DFT results

Ga3AlSb3As in Pm, monoclinic; rVV10 (remark: doubtful: it includes the strain energy of another functional's geometry); E_form: -0.16 eV per atom